Calculated properties

Formula  Symmetry  Functional  Remark  Calculated band gap [eV]
ordered Cd0.75Zn0.25S0.25Te0.75  P3m1  LDA  doubtful: the gap is so narrow that the bands may be crossed or inverted  0.07